1. InGaAl10N6P6 (space group P1): PBE0 (remark: doubtful: it includes the strain energy of another functional's geometry) mixing enthalpy with respect to Cm GaAl5N3P3 and Cm InAl5N3P3 2.702 meV per atom